Calculated properties

compound  case  method  remark  ω_harm [cm⁻¹]
low-cristobalite SiO2(101) (single-silanol coverage: 4.9 nm⁻²)  band of the O-H stretch of OH bonded to Hf (the highest in wavenumber of 3 such; one mode per cell) at the reacting site before the step Hf-O-H* + GaMe3 → Hf-O-GaMe2* + CH4 (earlier: HfCl4 binds at O-H and loses Cl as HCl, then H2O replaces the grafted group's Cl with OH, releasing HCl (three times)), cell area 1.6 nm²  PBEsol  such values missed their lab check in r2SCAN+rVV10  3828